First-principles data

Task: estimate the PBE+D4 result for a sheet of In6TeSe2S3 in Cm (1 layer) (remark: doubtful: it includes the strain energy of another functional's geometry).
Answer: formation enthalpy -0.42 eV/atom

Task: estimate the PBEsol result for Sn_In in GaAl2InO6 in R3 (1 of 4 replaced) (remark: doubtful: it includes the strain energy of another functional's geometry).
Answer: substitution energy E_sub 1.55 eV

Task: estimate the PBEsol result for Li substituting for Cu in Cu in Fm-3m (1 in 27).
Answer: a 3.567 Å, mean dopant–neighbour distance over the 12 closest atoms 2.524 Å and ΔV_atom/V_atom 0.013 %

Q: What does PET-MAD-S 1.6 (machine-learned potential) give for Zr3Hf2Si2N3 in Immm?
A: The formation enthalpy is -1.15 eV/atom.